{"compound": "gas-phase formation of GeH4 and SiH3Cl from GeH3Cl and SiH4 via ligand exchange", "method": "ωB97X-D3(BJ)", "Ge–H internuclear separation for the new bond in the first-listed product [Å]": 1.53, "MBO(Ge–H) for the new bond in the first product": 0.96, "q_Ge (Hirshfeld, product 1) [e]": 0.24, "length of the newly formed Si–Cl bond in the second product [Å]": 2.05, "Mayer bond order (MBO) of the newly formed Si–Cl bond in the second product": 1.13, "Hirshfeld charge on Si in the second product [e]": 0.34}